Computed values

We ran r²SCAN on vacancy-mediated La diffusion in NiAl (space group Pm3̄m) (on Ni's site, paired with a vacancy of Ni) (remark: in the lowest pair an atom of Al has filled the Ni vacancy and left its own site empty) and found that its Bader charge of La in the lowest-energy configuration is 0.87 e, its μ(La) in the lowest-energy state is 0 Bohr magnetons, its defect relaxation volume in the ground state is 21.7 Å^3, its minimum La-Ni distance in the ground state is 2.58 angstrom and its minimum La-Al distance in the ground state is 2.78 angstrom.